HSE06 on r²SCAN geometries run on a-InGaZnO (In:Ga:Zn = 3:2:1), O atom (neighbours Ga at 1.90 Å (which has 4 O), Ga at 1.94 Å (3 O), Zn at 2.09 Å (4 O), In at 2.12 Å (6 O); 2.84 Å from the defect) at an O vacancy holding one H (charge -1; as H on metal; the missing O was bonded to 1 In, 1 Ga and 1 Zn; nearest metals In at 1.7 Å, Ga at 1.8 Å, Ga at 2.7 Å, Ga at 3.1 Å and In at 3.7 Å) (remark: such values missed their lab check; a learned potential made the glass; metals trap two of the electrons, and in HSE06 such forms are almost never as stable as charge +1; includes a lasting rearrangement of the glass; the sign means little, as η is near 1) finished: quadrupole coupling C_Q of ¹⁷O = 2.23 MHz, field-gradient asymmetry η = 0.82
rev-vdW-DF2 run on gaseous Mg2(C8H11N2)2(tBu)2 in the saturated vapor over solid Mg2(C8H11N2)2(tBu)2 (C8H11N2 has SMILES CC(C)N=Cc1ccc[n-]1), molecular crystal, sp. gr. P-1, Z(primitive) = 1 (remark: this method missed its lab check on differences between like compounds; melting and decomposition are ignored; this method overstates metal-organics' vapor pressures, on average over tenfold; this functional's sublimation energies depend on the pseudopotentials) finished: mole fraction (at the temperature where the vapor pressure is 1 Torr) = 0.089
one-shot HSE06 on r²SCAN+rVV10 orbitals and geometries run on a free-standing (101) film of 6 cation layers cut from tetragonal (P42/nmc) Hf0.5Zr0.5O2, indexed on a 3.6 × 3.6 × 5.2 Å cell, Hf and Zr in alternate planes, with 2 H2O taken up on each face, doped with 2 Gd for Hf and 1 O vacancy per 45 Å² cell, dopants in the second cation layer at the face with the higher vacuum level before doping (remark: the same calculation in r2SCAN+rVV10 missed its lab check; includes a lasting rearrangement of the host; includes a move of the O vacancy to the surface) finished: segregation energy from the film's middle (negative if favorable) = -0.083 eV per Gd
r²SCAN run on α-BeO, B(Be), overall spin moment 1 μB when the defect charge is -2, 0 μB when it is -3, metastable arrangement when it is -2 (remark: one charge is never the lowest (negative U); such energies were too low in their lab check) finished: vertical photoionization energy (electron release from charge -3) = 3.76 eV, vertical emission energy if radiative (hole capture at charge -3) = 4.79 eV
r²SCAN+rVV10//rev-vdW-DF2 run on CHC(O)CCO* → CHC(C)O* + CO* on Ir(100) (remark: the same calculation in rev-vdW-DF2 missed its lab check) finished: activation barrier from the adsorbed reactant = 0.37 eV
PBE0-D3(BJ)//ωB97X-D3(BJ) run on gas-phase dissociation Co(acac)(CO) → Co(acac) + CO, acac: acetylacetonato (remark: not checked against measurements) finished: bond dissociation energy at 0 K = 1.95 eV
DD-r²SCAN run on 2H-AlN, V(N)–Zn(Al) pair, total spin moment of 1 μB in the -1 charge state and 0 μB in the -2 charge state (remark: a lower electronic state was found; such values missed their lab check) finished: vertical photoionization energy (electron release from charge -2) = 1.39 eV, vertical emission energy if radiative (hole capture at charge -2) = 5.26 eV
transition-state theory on RPBE with PBEsol's prefactor run on isolated Au adatom at the B-type step (triangular microfacet) on Zr(0001) (remark: the same calculation in r2SCAN+rVV10 missed its lab check on barriers; the program warned about an electronic state; the slab's magnetism may be an artefact) finished: rate per path of hopping on the terrace (25 °C) = 8.8e+09 s⁻¹, rate per path of hopping on the terrace (100 °C) = 2.4e+10 s⁻¹
PBEsol on r²SCAN geometries run on orthorhombic Si2Ti (Fddd, orthorhombic), vacancy-assisted osmium migration, substitutional on the Ti site, paired with V_Ti, lattice parameters a < b < c (remark: not checked against measurements) finished: solute-vacancy binding energy (positive if they attract) = 0.37 eV
optB86b-vdW on r²SCAN geometries run on tetragonal CNTi2 (I4_1/amd, tetragonal), Cd(Ti), ordered alloy (remark: not checked against measurements) finished: solution energy (against bulk Cd and bulk Ti) = 6.73 eV
PBE0-D3(BJ) on r²SCAN+rVV10 geometries run on amorphous HfAl2O5, reaction Hf-O + HCl → Hf-Cl + H-O of one molecule with one Hf-O bond, at one 2.11 Å bond picked as typical, with the attacked Hf bonded to 7 O, and the leaving O to 2 Al and 1 Hf at angles of 100° and 101° to the bond (remark: a learned potential made the glass; the molecule falls apart with no barrier; the attacked bond doesn't fully break) finished: computed gap of the cell at Γ (in the product) = 6.26 eV
optB88-vdW on rev-vdW-DF2 geometries run on bare Ti(0001), ordered monolayer of the phosphonic acid C18H39O3P (R-PO(OH)2 → RPO3H* + ½ H2, R = octadecyl), 4.49 molecules per nm², 1 per cell (remark: not checked against measurements; r2SCAN+rVV10's magnetism here may be an artefact; without spin, though the layer may be magnetic) finished: reaction energy per molecule (from the uncoated surface and the gas, negative if favourable) = -6.05 eV
rev-vdW-DF2 run on β-Si3N4(0001) with 6.0 NH2 and 6.0 NH per nm², band of the rock of NH2 bonded to Si (mixed with the Si-N stretch of NH2 bonded to Si; motion of the slab's own bonds; the lower in wavenumber of 2 such; one mode per cell) at the reacting site after the step N-H* + N-Hf(NH2)3* → (N)2Hf(NH2)2* + NH3 (earlier: HfCl4 binds at N-H and loses Cl as HCl, then NH3 replaces the grafted group's Cl with NH2, releasing HCl (three times)), 1.5 nm² cell (remark: such values missed their lab check in r2SCAN+rVV10; the product may have lower forms; less sure, as it couples to atoms that were held) finished: harmonic wavenumber = 867 cm-1
rev-vdW-DF2//r²SCAN+rVV10 run on bare Ge(100), with buckled dimers (p(2×2)), reaction SiH3(NiPr2) → SiH3* + NiPr2* (dissociative adsorption), in-plane supercell area 1.28 nm² (remark: not checked against measurements) finished: adsorption energy before reaction (negative if bound) = -0.78 eV, reaction energy (from the separated reactants to the product) = -0.75 eV, reaction energy (from the separated reactants to the product, at the best site found) = -1.15 eV
r²SCAN ΔSCF on HSE06 geometries run on HfO2 on Si(001), O atom (bonded to 2 Si at 1.64 to 1.74 Å with an angle of 148°; 1.7 Å from the defect's centre; 0.2 Å into the amorphous HfO2 from the interface) at a Si dangling bond (backed by two Si and one O) (charge -1; 0.1 Å into the Si from the interface) in a stack (remark: atoms' shifts narrowly missed their lab check; one small model of the interface) finished: core-level O 1s binding-energy shift (relative to the mean line inside the amorphous HfO2 without the defect) = 0.18 eV
harmonic transition-state theory on r²SCAN+rVV10//rev-vdW-DF2 run on reaction SiH3N(CH3)2* → N(CH3)2* + SiH3* on Si-terminated IrSi(011) (axes b < a < c) precovered with 2.5 CH2CHCH2 per nm², slab cell with a surface area of 1.57 nm² (remark: the same calculation in rev-vdW-DF2 missed its lab check on clean surfaces' barriers; the layer rearranges into a higher form than its reference, and a lower one may exist; it may split as it lands; the path may rise further; only an estimate, as no saddle converged; may be too fast, as any rise to the separated fragments isn't counted) finished: log10 of the forward rate constant in s⁻¹ (200 °C) = 8.7, log10 of the forward rate constant in s⁻¹ (300 °C) = 9.4, log10 of the forward rate constant in s⁻¹ (400 °C) = 9.9
r²SCAN+rVV10 run on α-cristobalite SiO2(101) with 4.9 single silanols per nm², band of the antisymmetric Si-O stretch of O bonded to two Si (one mode per cell) at the reacting site before the step O-SiMe3* + WF6 → O-WF5* + SiMe3F (earlier: SiMe3(NMe2) binds at O-H and loses NMe2 as HNMe2), 1.6 nm² cell (remark: such values missed their lab check in r2SCAN+rVV10) finished: harmonic wavenumber = 1086 cm-1, harmonic wavenumber with D in place of H = 1086 cm-1
LDA on r²SCAN+rVV10 geometries run on (0001)-oriented wurtzite AlN between short-circuited titanium-terminated TiN(111) electrodes, 8 cation planes thick, rock-salt TiN strained to fit the film, abrupt single-domain model, with 2/3 N added for each outermost cation at its top interface, polarized toward the top interface (remark: not checked against measurements; includes any change in the interface's reconstruction) finished: energy change from the stoichiometric interface (relative to N2 at 0 K, uncorrected) = -2.82 eV per N added
r²SCAN+rVV10 run on otherwise adsorbate-free In0.5Ga0.5As(110) surface, reaction H* + H* → H2(g) (recombinative desorption) at two bonded surface atoms (Ga-H and As-H), in-plane supercell area 1.46 nm² (remark: one random arrangement of the alloy) finished: Bader charge of the reacting As atom at the transition state = -0.57 e, Bader charge of the reacting Ga atom at the transition state = 0.78 e
LAK + Landauer transport run on Ru-doped Σ3 (111)[1-10] coherent twin grain boundary of fcc Rh, substitutional at Rh site, 1.33 solute atoms/nm² (remark: the same calculation in r2SCAN missed its lab check on pure metals' clean boundaries; the solute hardly binds there; the solute's site lies off the boundary plane; may not be converged) finished: specific resistance added to the clean boundary's = 0.0129 fΩ m², specific resistance = 0.0801 fΩ m², mean electron reflection probability = 15.2 %, Landauer conductance per area = 1.897 ×10¹⁵ S/m²
r²SCAN on r²SCAN+rVV10 geometries run on Ru(0001)-p(2×2)-O (θ = 1/4, hcp sites), C atom (bonded to H and 2 C; one of 9 alike) of intact adsorbed Mo(C6H6)2, areal coverage of 0.99 per square nanometer (remark: partly dissociated, with a bond stretched by over 18%; at best metastable, as a reacted form is lower; a bond of the surface opens) finished: Bader charge of C (ground state) = 0.01 e, Bader charge of C (with the core hole, counting its charge) = -1.27 e, adsorbate's gain of Bader electrons with the core hole (which overstates the charge transfer) = 0.87, range of the initial-state C 1s shifts over the like atoms (highest less lowest) = 0.37 eV
r²SCAN+rVV10 run on hydroxylated wz-ZnO(0001) (5.6 μ-OH nm⁻²), Ga atom (in C2H7GaNO; bonded to O and N, and to 2 O of the surface) of the adsorbed product of the step O-Ga(NMe2)2* + H2O → O-Ga(NMe2)(OH)* + HNMe2 (earlier: Ga(NMe2)3 monomer binds at O-H and loses NMe2 as HNMe2), areal coverage of 0.92 per square nanometer (remark: the slab has an unscreened polarization field; the product may have lower forms) finished: bond length Ga-O = 1.81 Å, bond length Ga-N = 1.98 Å, shortest bond length Ga-O (to the surface) = 1.78 Å, longest bond length Ga-O (to the surface) = 1.92 Å, height above the adsorbate-free surface's top heavy atom = 1.4 Å
rev-vdW-DF2 run on SiH3Cl* dissociation into SiH3* and Cl* on the Si-terminated (112) surface of tetragonal MoSi2 with 5.6 preadsorbed I atoms per nm², slab cell with a surface area of 1.24 nm² (remark: the barrier may be too high, as the path starts above the reactants' lowest state; the surface itself rearranges; the layer rearranges into a higher form than its reference, and a lower one may exist; the search may have missed a lower arrangement of the layer) finished: Si-Cl distance in the transition state (breaking bond) = 2.42 Å, magnitude of the transition state's imaginary frequency (rigid slab) = 218 cm-1, net Bader charge on the adsorbate in the transition state = -0.25 e, zero-point correction to the forward barrier = -0.02 eV
r²SCAN run on single-layer α-In2Se3-structured GaInS3 with atomic planes S/Ga/S/In/S from the bottom up, E(AbCaB) − E(polar, fourfold metal below), AbCaB with sixfold metals and centred middle anion on its own relaxed lattice (remark: not checked against measurements) finished: energy relative to the polar form = 528.73 meV per 5-atom cell
HSE06-D3(BJ)//r²SCAN+rVV10 run on pristine rutile TiO2(110), etch step CHF3(g) → CHF2 (on 1 O and 1 Ti) + F (on 1 Ti) (CHF3 breaking its C-F bond), 1.15 nm² slab cell (remark: not checked against measurements; sensitive to the slab's thickness) finished: adsorption energy before reaction (negative if bound) = -0.51 eV, reaction energy (from the separated reactants to the product) = -1.68 eV
r²SCAN run on hexagonal CW (P-6m2, hexagonal), WC structure, uniaxial tensile stress along [2-1-10] superimposed on a constant 8 GPa hydrostatic pressure, stress and strain measured from the pressurized state finished: transverse strain (perpendicular to the load and to [0001], at 1% tensile strain) = -0.3 %, transverse strain (perpendicular to the load and to [0001], at 2.5% tensile strain) = -0.8 %, transverse strain (perpendicular to the load and to [0001], at 5% tensile strain) = -1.6 %, transverse strain (perpendicular to the load and to [0001], at 7.5% tensile strain) = -2.3 %, transverse strain (perpendicular to the load and to [0001], at 10% tensile strain) = -3.0 %, transverse strain (perpendicular to the load and to [0001], at 12.5% tensile strain) = -3.8 %
transition-state theory on ωB97M-V//r²SCAN+rVV10 run on MgF2(110), ligand transfer F* + SiCl3(CH3) → Cl* + SiFCl2(CH3), which hands Cl to a top Mg atom (originally bonded to 5 F), 1.58 nm² cell (remark: r2SCAN+rVV10 missed its lab check on barriers) finished: log10 of the rate of crossing the barrier in s⁻¹ (from the gas at 1 Torr, per free site, 150 °C) = 0.8, log10 of the rate of crossing the barrier in s⁻¹ (from the gas at 1 Torr, per free site, 250 °C) = 0.7, log10 of the rate of crossing the barrier in s⁻¹ (from the gas at 1 Torr, per free site, 350 °C) = 0.7, log10 of the rate constant of crossing the barrier in s⁻¹ (from the adsorbed state, 150 °C) = 2.1, log10 of the rate constant of crossing the barrier in s⁻¹ (from the adsorbed state, 250 °C) = 4.0, log10 of the rate constant of crossing the barrier in s⁻¹ (from the adsorbed state, 350 °C) = 5.3
LAK with a full core hole on r²SCAN geometries run on a-In-Ga-O (cation ratio In:Ga = 2:1), O atom (neighbours Ga at 1.85 Å (which has 4 O), In at 2.22 Å (6 O), In at 2.33 Å (6 O), In at 2.38 Å (6 O)), quenched sample no. 7, free of defects, convolved with a 1 eV broadening function, energies calibrated on the observed peak of ZnO (remark: not checked against measurements; a learned potential made the glass) finished: peak cross-section of the O K-edge absorption (1st of 2 peaks) = 1.34 Mb, peak cross-section of the O K-edge absorption (2nd of 2 peaks) = 0.68 Mb
r²SCAN+rVV10 on rescaled r²SCAN geometries run on WSi2 (I4/mmm), H migration by the interstitial mechanism (remark: not checked against measurements) finished: migration barrier for diffusion in three dimensions (without zero-point energy) = 0.73 eV, migration barrier for diffusion in three dimensions (with zero-point energy from r2SCAN) = 0.70 eV
HSE run on monoclinic HfO2 (P2_1/c, monoclinic), H(i)–La(Hf) pair, ground-state structure at each charge state q (remark: not checked against measurements) finished: lowest principal value of the elastic dipole (positive if it expands the crystal) (charge -2, Fermi level at the valence band top) = 15.4 eV, middle principal value of the elastic dipole (positive if it expands the crystal) (charge -2, Fermi level at the valence band top) = 18.1 eV, highest principal value of the elastic dipole (positive if it expands the crystal) (charge -2, Fermi level at the valence band top) = 27.3 eV
transition-state theory on HSE06-D3(BJ)//r²SCAN+rVV10 run on β phase of the clean GaAs(001)-c(4×4) surface, reaction H2Se(g) → SeH* + H* (dissociative adsorption) at the two atoms of one dimer (bare As and bare As), dimer in the middle position of its block, in-plane cell area 1.28 nm² (remark: r2SCAN+rVV10 missed its lab check on barriers) finished: log10 of the rate of crossing the barrier in s⁻¹ (from the gas at 1 Torr, per free site, 400 °C) = -3.6, log10 of the rate of crossing the barrier in s⁻¹ (from the gas at 1 Torr, per free site, 550 °C) = -2.4, log10 of the rate of crossing the barrier in s⁻¹ (from the gas at 1 Torr, per free site, 700 °C) = -1.5, log10 of the rate constant of crossing the barrier in s⁻¹ (from the adsorbed state, 400 °C) = 3.5, log10 of the rate constant of crossing the barrier in s⁻¹ (from the adsorbed state, 550 °C) = 5.0, log10 of the rate constant of crossing the barrier in s⁻¹ (from the adsorbed state, 700 °C) = 6.0
HSE06 on r²SCAN geometries run on nickel interstitial in amorphous Hf2Si2O5N2, charge +2, Fermi level at the gap centre, ⟨lowest-energy site⟩ averaged over the simulation cells (remark: not checked against measurements; a learned potential made the glass) finished: solution energy (against a free Ni atom) = -2.89 eV